{"formula": "C10H17Cl5ORuS2", "sg": "P-1", "xc": "r2SCAN+rVV10", "hole mass (along b) [m_e]": 6.5}
{"formula": "UI3Cl", "sg": "C2/m", "xc": "r2SCAN+rVV10", "hole mass (at 4° from [101]) [m_e]": 8.7, "hole mass (along b) [m_e]": 12, "hole mass (at 25° from c) [m_e]": 13}
{"formula": "Th2H2TeS2", "sg": "No. 166", "xc": "r2SCAN+rVV10", "hole mass (in the ab plane) [m_e]": 1.0, "hole mass (along c) [m_e]": 1.7}
{"formula": "LiMo3O8", "sg": "No. 12", "xc": "r2SCAN+U", "hole mass (along a) [m_e]": 3.8, "hole mass (along b) [m_e]": 7.8}
{"formula": "RbMgUTe3", "sg": "No. 11", "xc": "r2SCAN+rVV10", "hole mass (along b) [m_e]": 0.60}
{"formula": "Na2ZrF6", "sg": "P21/c", "xc": "r²SCAN", "hole mass (along b) [m_e]": 3.9, "hole mass (along a) [m_e]": 4.1}
{"formula": "InGaMoO6", "sg": "No. 102", "xc": "r²SCAN", "hole mass (in the ab plane) [m_e]": 1.8, "hole mass (along c) [m_e]": 2.4}
{"formula": "C4H15N5O5S", "sg": "No. 2", "xc": "r2SCAN+rVV10", "hole mass (at 20° from b) [m_e]": 11, "hole mass (at 22° from the normal to the bc plane) [m_e]": 15, "hole mass (at 19° from c) [m_e]": 44}
{"formula": "Na2PbMgF6", "sg": "No. 146", "xc": "r²SCAN", "hole mass (in the ab plane) [m_e]": 18, "hole mass (along c) [m_e]": 3.2}
{"formula": "CaPtO3", "sg": "Cmcm", "xc": "r²SCAN", "hole mass (along c) [m_e]": 1.0, "hole mass (along a) [m_e]": 5.9, "hole mass (along b) [m_e]": 26}
{"formula": "CeGdCl3", "sg": "No. 12", "xc": "r2SCAN+U", "hole mass (along b) [m_e]": 3.3, "hole mass (along a) [m_e]": 5.3, "hole mass (normal to the ab plane) [m_e]": 34}
{"formula": "ZnGaAlSe4", "sg": "I-4", "xc": "r²SCAN", "hole mass (in the ab plane) [m_e]": 0.92, "hole mass (along c) [m_e]": 0.91}
{"formula": "KPb2YBr8", "sg": "No. 10", "xc": "r2SCAN+rVV10", "hole mass (at 11° from the normal to the ab plane) [m_e]": 0.79, "hole mass (at 11° from a) [m_e]": 2.0, "hole mass (along b) [m_e]": 6.3}
{"formula": "KFe(CO3)(PO4)", "sg": "No. 4", "xc": "r2SCAN+U", "hole mass (along b) [m_e]": 0.83, "hole mass (along a) [m_e]": 22}
{"formula": "La4O3Br4", "sg": "No. 25", "xc": "r²SCAN", "hole mass (along b) [m_e]": 3.3, "hole mass (along a) [m_e]": 5.0, "hole mass (along c) [m_e]": 8.0}
{"formula": "alpha-palladous chloride", "xc": "r2SCAN+rVV10", "hole mass (along c) [m_e]": 1.7, "hole mass (along a) [m_e]": 2.3, "hole mass (along b) [m_e]": 3.9}
{"formula": "C14H32MgN10O16", "sg": "No. 2", "xc": "r2SCAN+rVV10", "hole mass (along a) [m_e]": 18}
{"formula": "Sr2Fe2O5", "sg": "No. 46", "xc": "r2SCAN+U", "hole mass (along c) [m_e]": 0.40, "hole mass (along b) [m_e]": 0.63}
{"formula": "acetamide (C2H5NO)", "sg": "No. 161", "xc": "r2SCAN+rVV10", "hole mass (in the ab plane) [m_e]": 7.3, "hole mass (along c) [m_e]": 7.4}
{"formula": "Rb3MoF7", "sg": "No. 8", "xc": "r2SCAN+U", "hole mass (at 7° from [10−1]) [m_e]": 42}
{"formula": "K2TcBr4Cl2", "sg": "C2/m", "xc": "r2SCAN+rVV10", "hole mass (normal to the bc plane) [m_e]": 1.6, "hole mass (along c) [m_e]": 3.2, "hole mass (along b) [m_e]": 3.3}
{"formula": "C28H24N2O4S4", "sg": "No. 2", "xc": "r2SCAN+rVV10", "hole mass (at 3° from a) [m_e]": 5.6}
{"formula": "RbGeAs", "sg": "No. 160", "xc": "r2SCAN+rVV10", "hole mass (in the ab plane) [m_e]": 1.0, "hole mass (along c) [m_e]": 0.13}
{"formula": "Cd2(SO4)(OH)2", "sg": "No. 14", "xc": "r²SCAN", "hole mass (at 2° from [10−1]) [m_e]": 3.6, "hole mass (along b) [m_e]": 5.9, "hole mass (at 24° from the normal to the bc plane) [m_e]": 9.3}
{"formula": "CaIr4In2Ge4", "sg": "No. 121", "xc": "r²SCAN", "hole mass (in the ab plane) [m_e]": 0.43, "hole mass (along c) [m_e]": 0.21}
{"formula": "K2HgNpS4", "sg": "No. 10", "xc": "r2SCAN+rVV10", "hole mass (along b) [m_e]": 0.43, "hole mass (at 5° from a) [m_e]": 1.1, "hole mass (at 5° from the normal to the ab plane) [m_e]": 8.4}
{"formula": "SrMg2FeH8", "sg": "P-3m1", "xc": "r²SCAN", "hole mass (in the ab plane) [m_e]": 14, "hole mass (along c) [m_e]": 4.1}
{"formula": "CdZn4Te4Se", "sg": "No. 44", "xc": "r2SCAN+rVV10", "hole mass (along a) [m_e]": 0.25, "hole mass (along c) [m_e]": 0.56, "hole mass (along b) [m_e]": 2.0}
{"formula": "thulium orthovanadate", "sg": "No. 141", "xc": "r²SCAN", "hole mass (in the ab plane) [m_e]": 3.4, "hole mass (along c) [m_e]": 6.7}
{"formula": "C7H4BrN3O2", "sg": "No. 14", "xc": "r2SCAN+rVV10", "hole mass (at 12° from a) [m_e]": 0.79, "hole mass (at 12° from the normal to the ab plane) [m_e]": 3.3, "hole mass (along b) [m_e]": 11}
{"formula": "Na2NpSbTe4", "sg": "No. 10", "xc": "r2SCAN+rVV10", "hole mass (along [101]) [m_e]": 0.65, "hole mass (along b) [m_e]": 2.4}
{"formula": "Ca3P3N7", "sg": "No. 13", "xc": "r²SCAN", "hole mass (at 2° from c) [m_e]": 0.93, "hole mass (at 2° from the normal to the bc plane) [m_e]": 1.5, "hole mass (along b) [m_e]": 13}